Simulation summary

Calculations on Rb2CaBr4(001) surface (space group C2/m) (8.1 Å thin film) with HSE06 yield an average nearest-neighbour interatomic distance of 3.012 Å, a slab thickness between the outermost nuclei of 5.400 Å and a shortest nearest-neighbor distance of 2.850 Å.
With PBEsol, we obtain for a thin (100)-oriented layer of Ta4WC5 (around 14 Å thick, {211} surface in the parent cubic setting, substitutional V on the outermost Ta sites) an average nearest-neighbour interatomic distance of 2.094 Å, a geometric thickness (center to center of the outermost atoms) of 12.27 Å and a distance from a substituted site to the nearest host atom in the film of 1.927 Å.